First-principles data

Compound  Symmetry  System  Theory  Remark  E_surf [J/m²]
Ti2Zr  P6/mmm  (11-20) slab  r2SCAN meta-GGA  -  1.9
Cd2Sn2SbP3  C2  (110) surface  r2SCAN+rVV10  -  0.8
alpha-Si4Zr5  -  (001) slab  r2SCAN meta-GGA  -  2.0
B6MoRe2  Cmcm  (110) slab  r2SCAN meta-GGA  -  3.7
B16Co5  Pmma  (001) slab, spin-unpolarized  r2SCAN meta-GGA  -  2.6
In3N2Y7  Cmmm  (010) slab  r2SCAN meta-GGA  -  0.7
Li5Al10Nb3V2N20  P21  (101) surface  r2SCAN meta-GGA  -  1.7
NaO6SrTaW  P4mm  (101) slab  r2SCAN meta-GGA  -  1.2
CaLi2S4Sn  I-42m  (101) slab  r2SCAN+rVV10  -  0.6
BaHfSe3  P63/mmc  (10-13) surface  r2SCAN+U  perhaps lowered by a distortion  0.5
Ge4Nd4PbSnZn12  Pm  (121) slab  r2SCAN meta-GGA  -  0.9
As4Th3  Pnma  (100) slab  r2SCAN meta-GGA  -  0.9
Rh8Si3Zn  Pm  (010) slab  r2SCAN meta-GGA  -  2.1
Ba5CoHf5O18Pr  R3  (10-17) slab, spin-unpolarized  r2SCAN+rVV10  -  1.4
InTe3  Im-3m  (321) slab  r2SCAN+rVV10  -  0.4
AlAs3CdSi  C222_1  (310) slab  r2SCAN meta-GGA  -  0.7